Calculated properties

At the r²SCAN+rVV10 level, the H interstitial near the amorphous HfO2/monolayer WS2 interface (0.4 Å into the monolayer WS2 from interface 2, bonded to 1 O at charge +1, bonded to 1 Hf at charge -1, Fermi level at the VBM of monolayer WS2, against H2 molecules) (remark: one site in one model; not checked against measurements) shows a formation energy (charge +1) of -1.91 eV, a formation energy (charge 0) of 1.82 eV and a formation energy (charge -1) of 2.44 eV.
At the hybrid DFT (HSE06) level, V_O–S complex near the a-HfO2/a-In3GaZn2O8 interface (0.1 angstroms inside the HfO2 (amorphous) from interface 1) (remark: one site in one model; shallow levels aren't counted; includes a wider rearrangement of the stack) shows a stable charge with the Fermi level at the VBM of amorphous In3GaZn2O8 of 4 e and a stable charge with the Fermi level at the CBM of amorphous In3GaZn2O8 of 0.00 e.